Calculated properties

- cubic Sc2O3 in Ia-3, Al on Sc's site next to F on O's site, charge +1, C1 symmetry, atom: the defect's Al, with 5 O and 1 F as neighbours: DFT (r2SCAN) highest local vibrational mode (LVM) frequency with only this atom allowed to move 417 1/cm, single-atom vibrational frequency along the axis of intermediate stiffness with all other atoms frozen 403 1/cm, Einstein-oscillator wavenumber ν̃_E for one atom vibrating along its axis of smallest force constant in an otherwise rigid lattice 356 1/cm
- hexagonal BN, Be_B–N_B center, at the measured lattice, charge +1, Cs symmetry, atom: the defect's N, with 3 N as neighbours: DFT (PBEsol) highest local vibrational mode (LVM) frequency with only this atom allowed to move 1173 1/cm
- wurtzite BeO in P6_3mc, #186, B_Be–F_O center, charge +1, Cs symmetry, atom: the defect's B, with 3 O as neighbours: PBEsol at r2SCAN's lattice highest local vibrational mode (LVM) frequency with only this atom allowed to move 792 1/cm
- C in Fd-3m, F on C's site, charge -2, C1 symmetry, atom: the defect's F, with 1 C as neighbours: RPBE at r2SCAN's lattice highest local vibrational mode (LVM) frequency with only this atom allowed to move 847 1/cm
- CuAu-I ordered GaInAs2, Si_In–V_In center, In and Ga in alternate (001) planes (the real alloy is mostly random), charge -1, Cs symmetry, atom: the defect's Si, with 4 As as neighbours: DFT (r2SCAN) (remark: a nearby empty level may soften the modes too much) highest local vibrational mode (LVM) frequency with only this atom allowed to move 333 1/cm, single-atom vibrational frequency along the axis of intermediate stiffness with all other atoms frozen 313 1/cm, Einstein-oscillator wavenumber ν̃_E for one atom vibrating along its axis of smallest force constant in an otherwise rigid lattice 308 1/cm
- zincblende GaP, Mg_Ga–N_P center, charge -1, C3v symmetry, atom: the defect's N, with 3 Ga and 1 Mg as neighbours: DFT (r2SCAN) highest local vibrational mode (LVM) frequency with only this atom allowed to move 502 1/cm, single-atom vibrational frequency along the axis of intermediate stiffness with all other atoms frozen 501 1/cm, Einstein-oscillator wavenumber ν̃_E for one atom vibrating along its axis of smallest force constant in an otherwise rigid lattice 465 1/cm
- zinc-blende GaAs in F-43m, Be on Ga's site next to Si on Ga's site, charge 0, Cs symmetry, atom: the defect's Si, with 4 As as neighbours: DFT (r2SCAN) highest local vibrational mode (LVM) frequency with only this atom allowed to move 343 1/cm, single-atom vibrational frequency along the axis of intermediate stiffness with all other atoms frozen 339 1/cm, Einstein-oscillator wavenumber ν̃_E for one atom vibrating along its axis of smallest force constant in an otherwise rigid lattice 336 1/cm
- hexagonal La2O3, Hf_La–N_O center, charge +3, at a 4-fold site of O, C1 symmetry, atom: the defect's N, with 1 O, 1 Hf and 3 La as neighbours: DFT (r2SCAN) highest local vibrational mode (LVM) frequency with only this atom allowed to move 814 1/cm, single-atom vibrational frequency along the axis of intermediate stiffness with all other atoms frozen 386 1/cm, Einstein-oscillator wavenumber ν̃_E for one atom vibrating along its axis of smallest force constant in an otherwise rigid lattice 290 1/cm
- wurtzite AlN, B_Al–N_i center, charge +2, Cs symmetry, atom: the defect's B, with 3 N as neighbours: DFT (r2SCAN) highest local vibrational mode (LVM) frequency with only this atom allowed to move 1024 1/cm, single-atom vibrational frequency along the axis of intermediate stiffness with all other atoms frozen 950 1/cm, Einstein-oscillator wavenumber ν̃_E for one atom vibrating along its axis of smallest force constant in an otherwise rigid lattice 642 1/cm
- ZnTe in F-43m, Cl on Te's site next to interstitial H, charge 0, C2v symmetry, atom: the defect's H, with 2 Zn as neighbours: DFT (r2SCAN) highest local vibrational mode (LVM) frequency with only this atom allowed to move 1477 1/cm, single-atom vibrational frequency along the axis of intermediate stiffness with all other atoms frozen 694 1/cm, Einstein-oscillator wavenumber ν̃_E for one atom vibrating along its axis of smallest force constant in an otherwise rigid lattice 560 1/cm
- hexagonal GaN, Fe_Ga–Si_Ga center, charge 0, C1 symmetry, atom: the defect's Si, with 4 N as neighbours: DFT (r2SCAN) highest local vibrational mode (LVM) frequency with only this atom allowed to move 572 1/cm, single-atom vibrational frequency along the axis of intermediate stiffness with all other atoms frozen 528 1/cm, Einstein-oscillator wavenumber ν̃_E for one atom vibrating along its axis of smallest force constant in an otherwise rigid lattice 520 1/cm
- corundum (Al2O3), P_Al, charge -4, C1 symmetry, atom: the defect's P, with 2 O and 2 Al as neighbours: PBEsol at r2SCAN's lattice highest local vibrational mode (LVM) frequency with only this atom allowed to move 445 1/cm
- cuprite Cu2O, N_O–H_i center, charge 0, Cs symmetry, atom: the defect's N, with 1 H and 4 Cu as neighbours: DFT (r2SCAN) (remark: the structure may be metastable in r2SCAN) highest local vibrational mode (LVM) frequency with only this atom allowed to move 881 1/cm, single-atom vibrational frequency along the axis of intermediate stiffness with all other atoms frozen 644 1/cm, Einstein-oscillator wavenumber ν̃_E for one atom vibrating along its axis of smallest force constant in an otherwise rigid lattice 501 1/cm
- wurtzite ZnO, N_O–Na_Zn center, charge +4, C1 symmetry, atom: the defect's N, with 2 O, 1 Zn and 1 Na as neighbours: DFT (r2SCAN) (remark: further local modes may be missing) highest local vibrational mode (LVM) frequency with only this atom allowed to move 1068 1/cm, single-atom vibrational frequency along the axis of intermediate stiffness with all other atoms frozen 1009 1/cm, Einstein-oscillator wavenumber ν̃_E for one atom vibrating along its axis of smallest force constant in an otherwise rigid lattice 301 1/cm
- monoclinic ZrO2, F_O–Si_Zr center, charge +1, at a 3-fold site of O, C1 symmetry, atom: the defect's Si, with 5 O as neighbours: HSE06 at r2SCAN's lattice highest local vibrational mode (LVM) frequency with only this atom allowed to move 541 1/cm
- HfO2 in Pca21, C on O's site, charge +1, at a 4-fold site of O, C1 symmetry, atom: the defect's C, with 1 O and 4 Hf as neighbours: DFT (r2SCAN) highest local vibrational mode (LVM) frequency with only this atom allowed to move 757 1/cm, single-atom vibrational frequency along the axis of intermediate stiffness with all other atoms frozen 636 1/cm, Einstein-oscillator wavenumber ν̃_E for one atom vibrating along its axis of smallest force constant in an otherwise rigid lattice 485 1/cm
- cubic Y2O3, Al_Y–Ca_Y center, charge -1, C1 symmetry, atom: the defect's Al, with 4 O as neighbours: DFT (r2SCAN) highest local vibrational mode (LVM) frequency with only this atom allowed to move 444 1/cm, single-atom vibrational frequency along the axis of intermediate stiffness with all other atoms frozen 412 1/cm, Einstein-oscillator wavenumber ν̃_E for one atom vibrating along its axis of smallest force constant in an otherwise rigid lattice 402 1/cm
- 4H-SiC, Mg_Si–C_i center, 4H polytype, charge -1, Cs symmetry, atom: the defect's C, with 1 C, 2 Si and 1 Mg as neighbours: DFT (r2SCAN) highest local vibrational mode (LVM) frequency with only this atom allowed to move 1372 1/cm, single-atom vibrational frequency along the axis of intermediate stiffness with all other atoms frozen 544 1/cm, Einstein-oscillator wavenumber ν̃_E for one atom vibrating along its axis of smallest force constant in an otherwise rigid lattice 468 1/cm
- cubic In2O3, Al_In–N_O center, charge 0, C1 symmetry, atom: the defect's Al, with 5 O and 1 N as neighbours: DFT (r2SCAN) highest local vibrational mode (LVM) frequency with only this atom allowed to move 406 1/cm, single-atom vibrational frequency along the axis of intermediate stiffness with all other atoms frozen 345 1/cm, Einstein-oscillator wavenumber ν̃_E for one atom vibrating along its axis of smallest force constant in an otherwise rigid lattice 308 1/cm
- rhombohedral perovskite AlLaO3, H_i, charge -1, Ci symmetry, atom: the defect's H, with 2 La and 4 O as neighbours: DFT (r2SCAN) highest local vibrational mode (LVM) frequency with only this atom allowed to move 2046 1/cm, single-atom vibrational frequency along the axis of intermediate stiffness with all other atoms frozen 1079 1/cm, Einstein-oscillator wavenumber ν̃_E for one atom vibrating along its axis of smallest force constant in an otherwise rigid lattice 1053 1/cm
- diamond cubic Si in Fd-3m, S on Si's site next to Te on Si's site, charge +2, C3v symmetry, atom: the defect's S, with 3 Si as neighbours: HSE06 at r2SCAN's lattice Einstein frequency along the stiffest axis (all other atoms fixed, 64-site supercell, single k-point) 325 1/cm
- monoclinic Ga2O3, Be_Ga–Ca_Ga center, charge 0, at a 6-fold site of Ga and a 4-fold site of Ga, C1 symmetry, atom: the defect's O, with 1 O, 1 Be, 1 Ga and 1 Ca as neighbours: DFT (r2SCAN) highest local vibrational mode (LVM) frequency with only this atom allowed to move 632 1/cm, single-atom vibrational frequency along the axis of intermediate stiffness with all other atoms frozen 440 1/cm, Einstein-oscillator wavenumber ν̃_E for one atom vibrating along its axis of smallest force constant in an otherwise rigid lattice 277 1/cm
- rutile GeO2, Sb_Ge–Si_Ge center, charge +1, C2v symmetry, atom: the defect's Si, with 6 O as neighbours: HSE06 at r2SCAN's lattice highest local vibrational mode (LVM) frequency with only this atom allowed to move 596 1/cm
- zincblende CdTe, In_Cd–H_i center, charge 0, C3v symmetry, atom: the defect's H, with 1 In as neighbours: DFT (r2SCAN) highest local vibrational mode (LVM) frequency with only this atom allowed to move 1598 1/cm, single-atom vibrational frequency along the axis of intermediate stiffness with all other atoms frozen 560 1/cm, Einstein-oscillator wavenumber ν̃_E for one atom vibrating along its axis of smallest force constant in an otherwise rigid lattice 558 1/cm